hydroxylated monoclinic HfO2(-111), with 2.3 terminal OH and 2.3 bridging OH per nm², reaction O-H* + Hf(NEtMe)4 → O-Hf(NEtMe)3* + HNEtMe (Hf(NEtMe)4 = tetrakis(ethylmethylamido)hafnium), 1.31 nm² cell, gas at 10 Pa by transition-state theory on optB88-vdW//r²SCAN+rVV10 (remark: r2SCAN+rVV10 missed its lab check on sticking probabilities) → lg(r_net / s⁻¹) per site, competing pathways excluded, T = 150 °C 4.1, lg(r_net / s⁻¹) per site, competing pathways excluded, T = 250 °C 4.1, lg(r_net / s⁻¹) per site, competing pathways excluded, T = 350 °C 4.0, lg(r_net / s⁻¹) per site, competing pathways excluded, T = 450 °C 3.8